Simulation summary

According to rev-vdW-DF2, the elementary step SiCl2OCH3* + * → CH3O* + SiCl2* on Si-terminated TaSi2(10-12) has a dTS(O-Si), breaking bond of 2.84 Å, a ν_imag of the transition state (magnitude, slab frozen) of 89 cm⁻¹, a transition-state net Bader charge of the adsorbate of -0.95 e and a zero-point vibrational energy correction to the forward reaction barrier of -0.03 eV.
At the PBEsol + a Boltzmann size-effect model level, InPd3 (Pm-3m) (no grain boundaries, completely diffuse surface scattering, orientation average) (remark: not checked against measurements; its bulk resistivity comes from a calculation that missed its lab check) shows an electrical resistivity as a 5 nm thin film at 295 K of 20.5 μΩ·cm, an electrical resistivity as a 10 nm thin film at 295 K of 15.7 μΩ·cm, an electrical resistivity as a 20 nm thin film at 295 K of 13.0 μΩ·cm and an electrical resistivity as a 50 nm thin film at 295 K of 11.4 μΩ·cm.
At the r2SCAN meta-GGA level, substitutional carbon on the aluminum site in AlN (aluminum nitride) (lowest-energy configuration for each charge state) (remark: not checked against measurements) shows a relaxation volume for q = +1, EF at the VBM of -12.1 Å³, a defect relaxation volume in charge state +1 at EF = E_CBM of -5.4 Å³, a strain derivative of the defect formation energy, dE_f/dε, for biaxial tension in the (001) plane, q = +1, EF at the VBM of 343 meV/% and a strain derivative of the defect formation energy under uniaxial tension along [100], charge state +1, Fermi level at the VBM of 122 meV/%.
According to detailed balance with unit sticking on rev-vdW-DF2, CH3CH2NHCH3 on Ni-terminated δ-Ni2Si(100), indexed with b < a < c (remark: this method missed its lab check on binding energies) has a log10 of the desorption rate constant in s⁻¹ at 200 °C of 1.5, a log10 of the desorption rate constant in s⁻¹ at 300 °C of 4.2 and a log10 of the desorption rate constant in s⁻¹ at 400 °C of 6.1.
According to rev-vdW-DF2, an adsorbed (CH3)3CN layer on Si-terminated h-MoSi2(10-11) (1.07 nm² of surface per periodic cell) (remark: the surface itself rearranges; a forced packing, past saturation) has a work function for an areal density of 4.7 adsorbates per nm² of 3.58 eV and a mean atoms-in-molecules (Bader) net charge per adsorbate at 4.7 per square nanometre of -1.39 e.
At the HSE06 on r2SCAN geometries level, an In atom (bonded to 6 O; to 5 O without the defect; 2.68 Å from the defect) at interstitial H (charge -1; as a hydroxyl; nearest metals Zn at 2.3 Å, Zn at 2.4 Å, In at 2.7 Å, Zn at 2.7 Å and Zn at 2.8 Å) in amorphous In-Zn mixed oxide with a molar In-to-Zn ratio of 1:3 (remark: such values missed their lab check, which had only other elements; a learned potential made the glass; it may ionize in a larger cell; metals trap two of the electrons, and in HSE06 such forms are almost never as stable as charge +1) shows a ¹¹⁵In C_Q of -107 MHz.
At the PBE0-D3(BJ)//ωB97X-D3(BJ) level, gas-phase ligand exchange between IrCl(CO)3 and Zn(C2H5)2 to form Ir(C2H5)(CO)3 and Zn(C2H5)Cl (remark: not checked against measurements) shows a H(TS) − H(separated reactants) at 298 K on the singlet (S = 0) surface of -17.9 kJ mol⁻¹.
At the r2SCAN meta-GGA level, a vacant hafnium site in Hf2Si (dihafnium silicide) (I4/mcm) (remark: not checked against measurements) shows an in-plane migration volume ΔVm (basal plane) of 2.3 Å³, a ν* (Vineyard), ⊥ c of 7.8 THz and an unstable-mode frequency (magnitude) at the saddle point for a jump in the ab plane of 2.5 THz.